Simulation summary

Formula & Symmetry & System & Method & Remark & EA [eV] \\
\hline
scandium indium nitride Sc$_2$InN$_3$ & Cmcm, #63 & (001) slab, 6.8 Å film & HSEsol & - & 2.23 \\
sodium phosphide NaP & - & slab cut parallel to the (001) plane, about 10 Å thick, with Cs for the outermost Na & HSE06 hybrid DFT & - & 0.71 \\
InAgSTe & Cc, #9 & (010) slab, 13.0 Å film & HSE12 & - & 4.09 \\
ordered GaSe$_{0.5}$S$_{0.5}$ & Cm, #8 & 2D sheet, 2 layers & r2SCAN+D3(BJ) & doubtful & 3.58 \\
indium zirconium iodide In$_2$ZrI$_6$ & R-3, #148 & 2D sheet, 2 layers & rVV10 & - & 4.34 \\
beryllium zinc telluride BeZnTe$_2$ & - & slab cut parallel to the (010) plane, about 8 Å thick ({11-20} on the underlying hexagonal axes), with Se for the outermost Te & r2SCAN meta-GGA & - & 3.00 \\
silver gallium telluride AgGaTe$_2$ & P2$_1$/c, #14 & (010) slab, 12.2 Å film & DFT-LDA & - & 4.39 \\
ordered Mg$_{0.5}$Cd$_{0.5}$Se$_{0.5}$Te$_{0.5}$ & Cc, #9 & (010) slab, 8.8 Å film & r2SCAN meta-GGA & - & 3.57 \\
aluminum molybdenum oxide Al$_2$MoO$_6$ & P4$_2$/mnm, #136 & (001) slab, 4.3 Å film & r2SCAN-L & - & 3.90 \\
Sr$_3$SSe$_2$ & P-3m1, #164 & (11-20) slab, 8.7 Å film & DFT-LDA & - & 1.88 \\
lanthanum oxide LaO$_2$ & Immm, #71 & (100) slab, 11.1 Å film & DFT (PBEsol) & - & 2.10 \\
CdGeN2 & Pna21 & (010) surface, 13.7 Å film & DFT-LDA & - & 5.04 \\
rubidium potassium rhodium fluoride Rb$_2$KRhF$_6$ & Fm-3m, #225 & (110) slab, 12.6 Å film & HSE06 hybrid DFT & - & 1.63 \\
ordered Ga$_{0.2}$Al$_{0.8}$P$_{0.8}$As$_{0.2}$ & Cm, #8 & (010) slab, 7.8 Å film & DFT (PBEsol) & - & 4.41 \\
zinc-blende ZnPo & - & (110) slab, 6.7 Å film & HSE06 hybrid DFT & - & 3.52 \\
copper zinc chloride Cu$_2$ZnCl$_4$ & I-42m, #121 & (101) slab, 4.7 Å film & DFT (PBEsol) & - & 3.47 \\
SnAt$_2$ & - & Sn-site In (In$_\text{Sn}$) in a sheet, 1 in 12 & HSE06 hybrid DFT & - & 4.62 \\
ullmannite-type BiIrTe & - & (001) slab, 6.5 Å film & DFT (PBEsol) & - & 4.32 \\
ordered Sc$_{0.6}$Ga$_{0.2}$Al$_{0.2}$N & Imm2, #44 & (010) slab, 8.8 Å film & HSE06 hybrid DFT & - & 2.57 \\
HfTeSe$_4$ & - & 2D sheet & r2SCAN meta-GGA & - & 4.59 \\
ordered Cs$_{0.5}$Rb$_{0.5}$SbS$_2$ & C2, #5 & (100) slab, 7.9 Å film & HSE06 hybrid DFT & - & 1.66 \\
yttrium gallium nitride YGaN$_2$ & P3m1, #156 & (11-20) slab, 7.0 Å film & TM & - & 2.31 \\
Al$_2$BP$_3$ & - & slab cut parallel to the (100) plane, about 7 Å thick (on the ordered crystal's own axes), with N for the outermost P & HSE06 hybrid DFT & - & 3.81 \\
tin selenide SnSe$_5$ & C2/m, #12 & 2D sheet, 4 layers & HSE06+D3 & - & 5.12 \\